First-principles data

bare (0001) face of cobalt, tricarbonyl(2,3-dimethylbutadiene)ruthenium adsorbed, 10 Pa gas pressure, 0.84 nm² cell by transition-state theory on r2SCAN+rVV10 => log10 of the equilibrium fractional coverage by the intact molecule at 250 °C, ignoring reactions 0.0
mono-F-terminated Si(111), one F per top-layer Si, etch step (*Si)3Si• + CH3F(g) → (*Si)3SiF + CH3(g) (the dangling bond taking F from CH3F), surface area of 1.15 nm² per cell by r2SCAN+rVV10 (remark: not checked against measurements) => energy of adsorption before the reaction step (negative if bound) -0.29 eV, overall reaction energy, separated reactants to separated products -0.96 eV, ΔE_rxn (separated reactants → adsorbed products, before desorption) -1.07 eV, desorption energy of the volatile product 0.11 eV